With r2SCAN+rVV10, we obtain for WRu3 [P-6m2] a magnetic moment of 0.00 μB per atom.
Calculations on FeSi2 [Cmce] with DFT (r2SCAN) yield a lattice thermal conductivity along a at 300 K by the Boltzmann equation in r2SCAN of 26.59 W/(m K), a lattice thermal conductivity along b at 300 K by the Boltzmann equation in r2SCAN of 26.92 W/(m K), a lattice thermal conductivity along c at 300 K by the Boltzmann equation in r2SCAN of 27.23 W/(m K), a free path beyond which half of the heat is carried at 300 K by the Boltzmann equation in r2SCAN of 53.9 nm, a mean lattice thermal conductivity with one isotope of each element at 300 K by the Boltzmann equation in r2SCAN of 27.83 W/(m K) and a share of the heat-carrying phonons' scattering that is by four-phonon collisions in r2SCAN at 300 K of 3.03 %. Measurements on FeSi2 (Cmce) find a thermal conductivity of 4 W/(m K) (β, 300 K, lattice part, n-type) and a thermal conductivity of 12.2 W/(m K) (polycrystal, 293 K).
With r2SCAN+rVV10, from the optical spectrum, we obtain for TiTaMo [C2/m] a plasma energy of the free electrons of 4.17 eV.
With r2SCANh, we obtain for Zr5Ti7O24 [Pc] a volume of 10.6 Å³ per atom.
Calculations on Ca2Au3In5 [Cmc21] with r2SCAN+rVV10 yield a volume of 22.8 Å³ per atom.
With DFT (r2SCAN), we obtain for Sc3MgCd4 [P4/mmm] (remark: the magnetic order is undecided) a magnetic moment of 0.00 μB per atom.
Calculations on BaCu2O2 [I41/amd] with DFT (r2SCAN) yield a lattice thermal conductivity in its best direction at 300 K by the Boltzmann equation in r2SCAN of 3.14 W/(m K).
With r2SCAN+U, we obtain for coulsonite (FeV2O4) a density of 4.83 g/cm³ and an energy above competing phases of -31 meV/atom. When FeV2O4 (Fd-3m) is measured, the density is 4.86 g/cm³ (spinel, X-ray density).
With DFT (r2SCAN), we obtain for MgSeO3 [R-3] a lattice thermal conductivity in its best direction at 300 K by the Boltzmann equation in r2SCAN of 3.18 W/(m K).
With DFT (r2SCAN), we obtain for Sr2Zn3Ge [Pmm2] (wavelength: 1000, thickness: 10) a least plasma energy over polarisations of 3.71 eV, a ratio of the second-greatest to the greatest of the three principal plasma energies of 0.99, a width of the clear window above the lowest plasmon of 0.00 eV, a reflectance at 1000 nm of 53 %, a plasmonic quality −ε1/ε2 at 1000 nm of 0.03 and a lightness L* of 76.
Calculations on BiIn3S6 [Pnma] with r2SCAN+rVV10 yield a volume of 22.7 Å³ per atom.
With ensemble Monte Carlo (on r2SCAN's valleys corrected by HSE06), we obtain for GaSiO3 [P-31m] a fall of the electrons' velocity between the field of its maximum and twice that field of 25 %, a maximum drift velocity of electrons of 1.75 10⁷ cm/s, a field at which electrons reach 90% of their maximum velocity of 240 kV/cm, an electron mobility along the field by Monte Carlo of 210 cm²/(V s), a field at the electrons' peak velocity of 410 kV/cm and a mean energy of electrons at 100 kV/cm of 0.059 eV.
With HSE06, on the structure from r2SCAN, we obtain for SnSb4O12 [Pbcn] an electronic permittivity in HSE06 of 3.19.
Calculations on Y2Mn2Ni15 [R-3m] with DFT (r2SCAN) yield a formation energy of -0.22 eV per atom.
Calculations on CaRhBi2 [P4/nmm] with DFT (r2SCAN) yield a redness a* less yellowness b* of -18.6.
With DFT (r2SCAN), we obtain for C14 HfAl2 a formation energy of -0.51 eV per atom.